| Crystal | Space group | Case | Theory | Remark | ¹⁷O Fermi contact term [MHz] | ¹⁷O anisotropic hfi parameter (A∥ − a)/2 [MHz] | ∫(ρ↑ − ρ↓) dV over the atom's Voronoi cell [electrons] |
|---|---|---|---|---|---|---|---|
| alpha-quartz SiO2 | P3221 | C on O's site next to interstitial Cu, charge +1, spin 1, about C1 symmetry, nucleus: O with 2 Si at 1.64 to 1.68 Å and 1 Cu at 2.05 Å, 2.6 Å from the atom with the most spin | DD-PBE0 on HSE06 geometries | the ground state is unsure | -25.6 | -5.56 | 0.065 |